Calculated properties

With PBEsol on HSE06 geometries, we obtain for Mg on Si's site next to Si on N's site in β-Si3N4 [P63/m] (charge 0, spin 1/2, on the N site with 3 Si at a mean 1.73 Å, about Cs symmetry, nucleus: Mg with 3 N at 2.12 to 2.18 Å and 1 Si at 2.45 Å, part of the defect, 2.53 Å from the atom with the most spin) a C<sub>Q</sub>(²⁵Mg) of -15.5 MHz and a site spin magnetisation (Voronoi-cell integration) of 0.129 electrons.
With r2SCAN on HSE06 geometries, we obtain for O-site F paired with Al-site Mg in θ-Al<sub>2</sub>O<sub>3</sub> (charge +1, spin 1/2, on the O site with 3 Al at a mean 1.83 Å and the Al site with 6 O at a mean 1.93 Å, about C1 symmetry, nucleus: Mg with 5 O at 1.93 to 2.10 Å and 1 F at 2.13 Å, part of the defect, 2.1 Å from the atom with the most spin) (remark: HSE06, which gave the structure, may spread the hole too far) a C<sub>Q</sub>(²⁵Mg) of -11.4 MHz and a site spin magnetisation (Voronoi-cell integration) of -0.004 electrons.
Calculations on Mg-site Al paired with O-site N in B1 MgO (charge +1, spin 1/2, about C2v symmetry, nucleus: Mg with 5 O at 2.05 to 2.13 Å and 1 N at 2.16 Å, 2.16 Å from the atom with the most spin, mean of 4 alike) with DD-PBE0 on HSE06 geometries yield a C<sub>Q</sub>(²⁵Mg) of 1.38 MHz and a site spin magnetisation (Voronoi-cell integration) of 0.016 electrons.
With r2SCAN on HSE06 geometries, we obtain for Al-site Mg paired with Al-site Ti in 2H-AlN (charge +1, spin 1/2, about Cs symmetry, nucleus: Mg with 4 N at 1.98 to 2.21 Å, part of the defect, 2.21 Å from the atom with the most spin) a C<sub>Q</sub>(²⁵Mg) of 17.6 MHz and a site spin magnetisation (Voronoi-cell integration) of 0.023 electrons.